DFT results

| crystal | space group | method | V/N [Å³ per atom] |
|---|---|---|---|
| cubic Cu7 Mn1 | Fm3̄m | r2SCAN | 11.9 |
| tetragonal Ag5 F4 S1 | I4/m | r2SCAN | 15.2 |